DFT results

We ran r²SCAN on α-cristobalite SiO2 [P4_12_12, No. 92] (-1% biaxial strain in the (110) plane) and found that its lowest zone-center optical phonon frequency (negative if imaginary) is 53.22 cm^-1.

When Mg4NiRh [P2/m, No. 10] is calculated with r²SCAN+rVV10, the density of states within about 0.4 eV of the Fermi energy is 0.364 states/eV per atom and the enthalpy of mixing ΔH_mix from the I4/mmm end members Mg2Rh and Mg2Ni is -3.168 meV atom⁻¹.

We ran B3PW91 on LuCuO2 [R-3m, No. 166] (-1% biaxial strain in the (10-10) plane) and found that its calculated smallest valence-to-conduction band gap at the same k-point is 4.512 eV.

When Fe2Ni3Au [P4/mmm, No. 123] is calculated with GGA-PBEsol, the density of states within about 0.2 eV of the Fermi energy is 0.818 states/eV per atom, the spin polarization ratio near the Fermi energy is -58.93 %, the G_VRH is 78.06 GPa, the Hill Young's modulus EH is 207.8 GPa, the elastic tensor component C11 is 349.4 GPa and the elastic tensor component C12 is 104.7 GPa.

When Mg4SbPN6 [Cm, No. 8] is calculated with r²SCAN, the mean Sb-site bond distance (CN = 4) is 1.980 Å.

When TiW2Ga [P4/mmm, No. 123] is calculated with r²SCAN-L, the cell volume per atom is 15.7 Å³/atom.

When BaCaAg2As2 [P-3m1, No. 164] (+2% biaxial strain in the (11-20) plane) is calculated with PET-MAD-S 1.6 (machine-learned potential), the lowest zone-center optical phonon frequency (negative if imaginary) is 56.95 cm^-1.

When CdMg2S2O [Cm, No. 8] is calculated with r²SCAN+D3(BJ) (remark: doubtful: it includes the strain energy of another functional's geometry), the ΔHf is -1.64 eV/atom.

When MgCdHg2S4 [Cm] is calculated with MACE-MPA-0 (machine-learned potential), the cell volume per atom is 25.9 Å³/atom.

We ran r²SCAN on Rb2CdF4 [I4/mmm, No. 139] (-0.8% biaxial strain in the (001) plane) and found that its lowest zone-center optical phonon frequency (negative if imaginary) is 60.47 cm^-1, its mean electronic dielectric constant ε∞ is 2.164, its isotropically averaged refractive index n(λ → ∞) is 1.471 and its signed birefringence (nε − nω) is -0.003.

When GdTaO4 [P2/c] (+1% biaxial strain in the (001) plane) is calculated with r²SCAN, the highest spin magnetic moment among all atomic sites is 6.929 μ_B, the elastic strain energy is 2.070 meV atom⁻¹ and the mean biaxial stress (tension positive) is 2.575 GPa.

When SrMgAg5 [I-4m2, No. 119] (+1.5% uniaxial strain along [001]) is calculated with optB88-vdW, the density of states within about 0.2 eV of the Fermi energy is 0.383 states/eV per atom.